Calculated properties

ordered Mg0.5Hg0.5SiAs2 (I-4) by HSE06 -> a-axis lattice constant 5.896 Å, lattice parameter c 10.90 Å, mass per unit volume 5.093 g/cc, mean NN distance 2.430 Å, mean separation ⟨d⟩ between silicon and its 4 closest neighbors 2.363 Å
Hg2GeSiAs4 (I-4) by r2SCAN -> a-axis lattice constant 5.941 Å, lattice parameter c 11.21 Å, mass per unit volume 6.726 g/cc, mean NN distance 2.452 Å, minimum first-shell distance around Ge 2.454 Å, maximum distance from Ge to its first-shell neighbors 2.454 Å
La4SnGe3 (Cm), -3% biaxial strain in the (010) plane by r2SCAN -> a-axis lattice constant 9.124 Å, lattice parameter b 8.616 Å, lattice parameter c 6.029 Å, mass per unit volume 6.758 g/cc, mean NN distance 2.951 Å, minimum first-shell distance around Sn 2.864 Å
TaW2Mo5 (I4/mmm) by r2SCAN -> a-axis lattice constant 6.342 Å, lattice parameter c 6.342 Å, mass per unit volume 13.39 g/cc, mean NN distance 2.746 Å